Simulation summary

r2SCAN+rVV10 shifted to the HSE06 gap gives TaNbS4 [Pm] a refractive index at long wavelengths of 4.43, an electronic permittivity of 19.6, a refractive index at 589 nm of 2.83, a birefringence at long wavelengths of 2.168, a birefringence at 589 nm of 0.646 and an onset of direct absorption at 1 per μm of 0.65 eV.